With PBEsol ΔSCF on r2SCAN+rVV10 geometries, we obtain for a C atom (in C2H6Ga; bonded to 3 H and Ga; one of 2 alike) of the adsorbed product of the step O-H* + GaMe3 → O-GaMe2* + CH4 on Ge(100)-(2×1), with one OH and one H on each dimer, and every OH on the same side of the row (coverage 0.78 per nm²) (remark: not checked against measurements; the product may have lower forms) a C 1s BE shift relative to C coordinated to 3 H and one Ga in trimethylgallium (TMG) vapor of -1.27 eV.